Computed values

Within PET-OMAD-S+D3(BJ) (machine-learned potential), a freestanding sheet of ordered GaSe₀.₅S₀.₅ (space group P3m1, no. 156) (2-layer) is found to have an energy of cleavage of 0.48 J m⁻².